DFT results

Calculations on Be on Ga's site in β-Ga2O3 [C2/m] (charge 0, spin 1/2, on the Ga site with 4 O at a mean 1.84 Å, about Cs symmetry) with r2SCAN on HSE06 geometries yield a spin population summed over all Be atoms of -0.01 electrons, a spin population summed over all Ga atoms of -0.02 electrons and a spin population summed over all O atoms of 1.03 electrons.

With hybrid DFT (HSE06), we obtain for Be(C)–O(C) in diamond (C) (charge state +1, total spin 1/2, point group approx. Cs) a spin population summed over all Be atoms of 0.11 electrons, a spin population summed over all C atoms of 0.88 electrons and a spin population summed over all O atoms of 0.01 electrons.